r²SCAN+rVV10 run on Si0.5Ge0.5(100)-(2×1), with one H on each dimer atom, Ti atom (in C9H21O3Ti; bonded to 3 O, and to Si of the surface) of the adsorbed product of the step Si-H* + Ti(OiPr)4 → Si-Ti(OiPr)3* + iPrOH, coverage 0.82 per nm² (remark: one random arrangement of the alloy; the product may have lower forms) finished: Ti–O bond length = 1.78 angstrom, titanium–silicon bond distance to the surface = 2.60 angstrom, vertical offset Δz from the highest non-H atom of the pre-adsorption surface = 2.6 angstrom